DFT results

When InAlSb2 (space group P-4m2) is calculated with r2SCAN+rVV10, the average second-order on-site IFC of In atoms is 120 N/m, the average second-order on-site IFC of Al atoms is 124 N/m and the average second-order on-site IFC of Sb atoms is 139 N/m.
We ran r²SCAN on Sc3PbC (space group Pm-3m) and found that its average second-order on-site IFC of Sc atoms is 137 N/m, its average second-order on-site IFC of Pb atoms is 96 N/m and its average second-order on-site IFC of C atoms is 173 N/m.
We ran r²SCAN on Al3CrS6 (space group R3) and found that its average second-order on-site IFC of Al atoms is 133 N/m, its average second-order on-site IFC of Cr atoms is 209 N/m and its average second-order on-site IFC of S atoms is 153 N/m.
We ran r²SCAN on AgSnO(PO4) (space group C2/c) and found that its average second-order on-site IFC of Ag atoms is 81 N/m, its average second-order on-site IFC of Sn atoms is 423 N/m, its average second-order on-site IFC of P atoms is 937 N/m and its average second-order on-site IFC of O atoms is 309 N/m.
When MnNbF6 (space group P-1) is calculated with r2SCAN+U, the average second-order on-site IFC of Mn atoms is 157 N/m, the average second-order on-site IFC of Nb atoms is 528 N/m and the average second-order on-site IFC of F atoms is 110 N/m.
When NaGaBr4 (space group Pnma) is calculated with r2SCAN+rVV10, the average second-order on-site IFC of Na atoms is 23 N/m, the average second-order on-site IFC of Ga atoms is 200 N/m and the average second-order on-site IFC of Br atoms is 74 N/m.
When Cu2CdSnTe3Se (space group Cm) is calculated with r2SCAN+rVV10, the average second-order on-site IFC of Cu atoms is 64 N/m, the average second-order on-site IFC of Cd atoms is 78 N/m, the average second-order on-site IFC of Sn atoms is 149 N/m, the average second-order on-site IFC of Te atoms is 119 N/m and the average second-order on-site IFC of Se atoms is 118 N/m.
We ran r²SCAN on Sr3MgSi2O8 (space group C2/c) and found that its average second-order on-site IFC of Sr atoms is 117 N/m, its average second-order on-site IFC of Mg atoms is 166 N/m, its average second-order on-site IFC of Si atoms is 753 N/m and its average second-order on-site IFC of O atoms is 266 N/m.
When trirutile Cr2TeO6 is calculated with r2SCAN+U, the average second-order on-site IFC of Cr atoms is 368 N/m, the average second-order on-site IFC of Te atoms is 697 N/m and the average second-order on-site IFC of O atoms is 267 N/m.
When Sc6Ru7Al16 (space group Fm-3m) is calculated with r²SCAN, the average second-order on-site IFC of Sc atoms is 103 N/m, the average second-order on-site IFC of Ru atoms is 177 N/m and the average second-order on-site IFC of Al atoms is 139 N/m.
When NiVO4 (space group C2/m) is calculated with r2SCAN+U, the average second-order on-site IFC of Ni atoms is 355 N/m, the average second-order on-site IFC of V atoms is 558 N/m and the average second-order on-site IFC of O atoms is 237 N/m.
When NiGeF6 (space group P-31c) is calculated with r2SCAN+U, the average second-order on-site IFC of Ni atoms is 209 N/m, the average second-order on-site IFC of Ge atoms is 582 N/m and the average second-order on-site IFC of F atoms is 169 N/m.
We ran r²SCAN on RaNb2O6 (space group P2_1/c) and found that its average second-order on-site IFC of Ra atoms is 96 N/m, its average second-order on-site IFC of Nb atoms is 500 N/m and its average second-order on-site IFC of O atoms is 207 N/m.
We ran r2SCAN+rVV10 on MgAl2S4 (space group R-3m) and found that its average second-order on-site IFC of Mg atoms is 102 N/m, its average second-order on-site IFC of Al atoms is 199 N/m and its average second-order on-site IFC of S atoms is 152 N/m.
When TlIO3 (space group R3m) is calculated with r²SCAN, the average second-order on-site IFC of Tl atoms is 23 N/m, the average second-order on-site IFC of I atoms is 614 N/m and the average second-order on-site IFC of O atoms is 188 N/m.
We ran r²SCAN on NdGa2Al2 (space group I4/mmm) and found that its average second-order on-site IFC of Nd atoms is 76 N/m, its average second-order on-site IFC of Ga atoms is 116 N/m and its average second-order on-site IFC of Al atoms is 91 N/m.